DFT results

Mg₃S₂Se [Cm]
functional: r2SCAN meta-GGA
electron band mass: 0.26 m_0

Ga₂TeS [P6₃mc]
functional: r²SCAN+D3(BJ)
electron band mass: 0.21 m_0

In10AlGaP12 [Cm]
functional: GGA-PBEsol
electron band mass: 0.07 m_0

NaLa₂TlSe₂S₂ [P2/m]
functional: GGA-PBEsol
electron band mass: 0.77 m_0

CsRb2TcO4 [I-42m]
functional: r2SCAN meta-GGA
electron band mass: 1.30 m_0

BaSr3S4 [P4/mmm]
functional: BEEF-vdW
remark: doubtful
electron band mass: 0.46 m_0

Li4MgZnCd2As4 [I-42m]
functional: DFT-LDA
electron band mass: 0.06 m_0

MgAg₂SnSe₄ [C2]
functional: r2SCAN meta-GGA
electron band mass: 0.12 m_0